Computed values

[a mean-field microkinetic model on optB88-vdW//rev-vdW-DF2 (worse than guessing on published processes)] thermal ALD of Rh on Rh(211) from Rh(C2H4)2Cp, then H2O, doses: 10 Pa for 2 s then 100 Pa for 10 s, with 5 s purges (remark: this model missed its lab check; every site acts as a step edge in the model; the precursor already loosens a ligand as it lands; the model has no sink for the precursor's carbon, so any that stays limits growth; no growth of Rh, with solid C favoured; that may be false, as this functional puts deposition too far uphill): net number of Rh atoms deposited per unit area per cycle at 200 °C = 0.00 atoms/nm²
[a mean-field microkinetic model on optB88-vdW//rev-vdW-DF2 (worse than guessing on published processes)] thermal ALD of RhSi on Si-terminated MnP-type RhSi(011) (axes b < a < c) from Rh(acac)3, then SiH4, then H2, doses: 10 Pa for 2 s then 100 Pa for 10 s then 100 Pa for 10 s, with 5 s purges, acac: acetylacetonate (remark: this model missed its lab check; growth from the precursor alone may be false; the model has no sink for the precursor's carbon, so any that stays limits growth; no growth of RhSi, with solid SiO2 favoured; that may be false, as this functional puts deposition too far uphill): net number of Rh atoms deposited per unit area per cycle at 100 °C = 0.00 atoms/nm², net number of Si atoms deposited per unit area per cycle at 100 °C = 0.00 atoms/nm², net number of Rh atoms deposited per unit area per cycle at 200 °C = 0.00 atoms/nm², net number of Si atoms deposited per unit area per cycle at 200 °C = 0.00 atoms/nm²